Computed values

Task: estimate the PET-MAD, on structures that it relaxed and DFT didn't result for the (101) surface of LaIrZn in Pnma (remark: on (101), nearest to Ir and La).
Answer: E<sub>ads</sub>(dissociated CH<sub>4</sub>, adjacent fragments, MLIP//MLIP) -0.46 eV